DD-r²SCAN + one-dimensional multiphonon theory with HSE06 coupling predicts that a vacancy on the zirconium sublattice in zircon (ZrSiO$_{4}$) (total magnetic moment 2 μB for q = +2 and 1 μB for q = +1) (remark: a real capture probably passes through an excited state; from an extrapolated curve; depends on where the coupling is taken; such values missed their lab check badly, and real capture can be far faster) has a hole capture cross section by direct multiphonon emission at room temperature for the defect in charge state +1 of 3.1e-18 cm².